First-principles data

monoclinic YInGa$_{2}$Al$_{2}$P$_{6}$ (Cm, monoclinic) / MACE-MPA-0 (machine-learned potential) / lowest ω$_{opt}$(Γ) (< 0 if imaginary): -27.08 cm-1
cubic SrTiO$_{3}$ (Pm-3m, cubic), on the lattice of BaTiO3 / RPBE / calculated band gap: 1.73 eV; vs experiment: unstrained SrTiO3 (Pm-3m): band gap = 3.2 eV (bulk)
CaMnNiP2 (I-4m2) / SevenNet-0 (machine-learned potential) (remark: doubtful: it relaxed to a cell whose proportions differ from the given one's by over 8%) / elastic stiffness coefficient c$_{44}$: 62.69 GPa
monoclinic W$_{2}$Mo$_{2}$S$_{3}$Te$_{5}$ (Pm, monoclinic), +1.5% uniaxial strain along [100] / r2SCAN / calculated smallest direct gap: 0.856 eV
orthorhombic Ni$_{2}$CuSn (Amm2, orthorhombic) / PBE / ΔH$_{f}$: -0.11 eV/atom
trigonal GeSiO$_{4}$ (P321, trigonal) / MS2 (remark: doubtful: it includes the strain energy of another functional's geometry) / ΔH$_{f}$: -2.11 eV/atom
rhombohedral FeCoSi$_{4}$ (R-3m, rhombohedral), at 15 GPa / PET-OMat-S (machine-learned potential) / V/N: 12.1 Å^3/atom
MgCd2HgTe4 (Amm2) / PET-MAD-S 1.6 (machine-learned potential) / lowest ω$_{opt}$(Γ) (< 0 if imaginary): 13.34 cm-1